Crystal; Space group; System; Method; Remark; Result
AgScSe2; P-3m1, #164; Zr_Sc; r2SCAN with HSE06 band edges; -; "number of unpaired electrons (q = +1) 0.00; number of unpaired electrons (q = 0) 1"
O3-NaRhO2; -; Ca_Na; r2SCAN with HSE06 band edges; further charges may be stable; "number of unpaired electrons (q = +1) 0.00; number of unpaired electrons (q = 0) 1"
C18H12Lu2O14; P-1; N on O's site, site 2i at 0.03 0.54 0.62; r2SCAN+rVV10 with HSE06 band edges; -; "number of unpaired electrons (q = 0) 1; number of unpaired electrons (q = -1) 0.00"
Cu2ZnSiS4; Pmn2_1, #31; Zn_Si; r2SCAN with HSE06 band edges; -; "number of unpaired electrons (q = 0) 0.00; number of unpaired electrons (q = -1) 1; number of unpaired electrons (q = -2) 0.00"
Ca8AsP3I4; R-3m, #166; La_Ca, 6c site (0, 0, 0.27); r2SCAN+rVV10 with HSE06 band edges; further charges may be stable; "number of unpaired electrons (q = +1) 0.00; number of unpaired electrons (q = 0) 1"
MgGa2GeN4; I-42m; Ga on Ge's site; r2SCAN with HSE06 band edges; further charges may be stable; "number of unpaired electrons (q = 0) 1; number of unpaired electrons (q = -1) 0.00"
ordered Ga0.75Al0.25N; P-43m, #215; V_N; r2SCAN with HSE06 band edges; -; "number of unpaired electrons (q = +3) 0.00; number of unpaired electrons (q = +2) 1; number of unpaired electrons (q = +1) 0.00; number of unpaired electrons (q = 0) 1; number of unpaired electrons (q = -1) 0.00"
chalcopyrite BeSiN2; I-42d, #122; N_Si; r2SCAN with HSE06 band edges; -; "number of unpaired electrons (q = +1) 0.00; number of unpaired electrons (q = 0) 1; number of unpaired electrons (q = -1) 0.00"
Cu2InAlS4; I-42m, #121; Cr_Cu; r2SCAN with HSE06 band edges; -; "number of unpaired electrons (q = +1) 4; number of unpaired electrons (q = 0) 5"
Lu2WO6; P2_12_12_1, #19; Mn_W; r2SCAN with HSE06 band edges; -; "number of unpaired electrons (q = +1) 2; number of unpaired electrons (q = 0) 3; number of unpaired electrons (q = -2) 3"
Ag2CdSiS4; Pmn2_1, #31; V_Si; r2SCAN with HSE06 band edges; further charges may be stable; "number of unpaired electrons (q = +2) 0.00; number of unpaired electrons (q = +1) 1; number of unpaired electrons (q = -1) 1; number of unpaired electrons (q = -2) 0.00; number of unpaired electrons (q = -3) 1; number of unpaired electrons (q = -4) 0.00"
La2NBr2F; Ibam; N vacancy; r2SCAN with HSE06 band edges; further charges may be stable; "number of unpaired electrons (q = +3) 0.00; number of unpaired electrons (q = +2) 1; number of unpaired electrons (q = +1) 0.00"
Ca2Ge3O8; C2/m, #12; O_i; r2SCAN with HSE06 band edges; -; "number of unpaired electrons (q = +2) 0.00; number of unpaired electrons (q = +1) 1; number of unpaired electrons (q = 0) 0.00; number of unpaired electrons (q = -2) 0.00"
ZnInGaO4; R3m, #160; As_O, at (0, 0, 0.36), Wyckoff 3a; r2SCAN with HSE06 band edges; further charges may be stable; "number of unpaired electrons (q = +3) 0.00; number of unpaired electrons (q = 0) 1; number of unpaired electrons (q = -1) 0.00"
ordered GaSb0.125As0.875; F-43m, #216; Sb_i; r2SCAN with HSE06 band edges; -; "number of unpaired electrons (q = +1) 0.00; number of unpaired electrons (q = 0) 1"
Be2GeSiP4; I-4, #82; V_Si; r2SCAN with HSE06 band edges; -; "number of unpaired electrons (q = +2) 0.00; number of unpaired electrons (q = +1) 1; number of unpaired electrons (q = 0) 0.00"
t-ZrO2; -; Cu_Zr; r2SCAN with HSE06 band edges; further charges may be stable; "number of unpaired electrons (q = +3) 2; number of unpaired electrons (q = +2) 1; number of unpaired electrons (q = +1) 0.00; number of unpaired electrons (q = -2) 1; number of unpaired electrons (q = -3) 0.00"
chalcopyrite CuInS2; -; In_i; r2SCAN with HSE06 band edges; -; "number of unpaired electrons (q = +2) 1; number of unpaired electrons (q = +1) 0.00"
Li5TlO4; P42/nmc; Tl on Li's site, site 8f at 0.12 0.88 0.25; r2SCAN with HSE06 band edges; further charges may be stable; "number of unpaired electrons (q = +2) 0.00; number of unpaired electrons (q = +1) 1; number of unpaired electrons (q = 0) 0.00"
triclinic Ag2Mo2O7; -; V_Ag, atomic position 2i: 0.21, 0.21, 0.23; r2SCAN with HSE06 band edges; further charges may be stable; "number of unpaired electrons (q = 0) 1; number of unpaired electrons (q = -1) 0.00"
Hf2ZrPt4Sb4; I-42m, #121; V_Hf; r2SCAN with HSE06 band edges; -; "number of unpaired electrons (q = -3) 1; number of unpaired electrons (q = -4) 0.00"
LiAlSi2O6; C2/c, #15; N_O, 8f site at (0.11, 0.42, 0.14); r2SCAN with HSE06 band edges; further charges may be stable; "number of unpaired electrons (q = 0) 1; number of unpaired electrons (q = -1) 0.00"
alpha-PbO; -; Cl_O; r2SCAN+rVV10 with HSE06 band edges; further charges may be stable; "number of unpaired electrons (q = +1) 0.00; number of unpaired electrons (q = 0) 1"
ordered Ga0.2Al0.8P; Imm2, #44; V_Al, 4d position, fractional coordinates 0, 0.4, 0; r2SCAN with HSE06 band edges; further charges may be stable; "number of unpaired electrons (q = +3) 0.00; number of unpaired electrons (q = +1) 0.00; number of unpaired electrons (q = -1) 2; number of unpaired electrons (q = -2) 1; number of unpaired electrons (q = -3) 0.00"
Y4Zr3O12; P-1, #2; F_O, atomic position 2i: 0.31, 0.07, 0.94; r2SCAN with HSE06 band edges; -; "number of unpaired electrons (q = +1) 0.00; number of unpaired electrons (q = 0) 1; number of unpaired electrons (q = -1) 0.00"
NaGaO2; Pna2_1, #33; C_O, at (0.04, 0.59, 0.36), Wyckoff 4a; r2SCAN with HSE06 band edges; further charges may be stable; "number of unpaired electrons (q = +4) 0.00; number of unpaired electrons (q = +3) 1; number of unpaired electrons (q = +2) 0.00; number of unpaired electrons (q = 0) 2; number of unpaired electrons (q = -1) 1"
laurite (RuS2); -; Cl_S; r2SCAN with HSE06 band edges; -; "number of unpaired electrons (q = +1) 0.00; number of unpaired electrons (q = 0) 1"
HgCd2S3; Cmc21; interstitial S; r2SCAN+rVV10 with HSE06 band edges; -; "number of unpaired electrons (q = +2) 0.00; number of unpaired electrons (q = +1) 1; number of unpaired electrons (q = 0) 0.00"
ZnGa2Se4; P-42m; Ga vacancy; r2SCAN with HSE06 band edges; further charges may be stable; "number of unpaired electrons (q = +1) 0.00; number of unpaired electrons (q = 0) 1; number of unpaired electrons (q = -1) 0.00; number of unpaired electrons (q = -2) 1; number of unpaired electrons (q = -3) 0.00"
Cu2P7; C2/m, #12; S_P, Wyckoff position 8j (0.12, 0.34, 0.17); r2SCAN with HSE06 band edges; -; "number of unpaired electrons (q = +1) 0.00; number of unpaired electrons (q = 0) 1; number of unpaired electrons (q = -1) 0.00"
α-MgSO4; -; O_i; r2SCAN with HSE06 band edges; -; "number of unpaired electrons (q = +1) 1; number of unpaired electrons (q = 0) 0.00; number of unpaired electrons (q = -2) 0.00"
ringwoodite (Mg2SiO4); -; Si_i; r2SCAN with HSE06 band edges; further charges may be stable; "number of unpaired electrons (q = +4) 0.00; number of unpaired electrons (q = +2) 0.00; number of unpaired electrons (q = +1) 1; number of unpaired electrons (q = 0) 0.00"